DFT results

When a free-standing 2D crystal of Ge1 S1 Se7 Sn3 [Pm] (2 layers) is calculated with PBE0@PBE, the calculated E$_{g}$ is 1.70 eV. We ran HSE06@PBE on rock-salt LiCl and found that its calculated E$_{g}$ is 7.76 eV. When it is measured, the band gap is 9.4 eV (rock salt, mostly low-temperature values).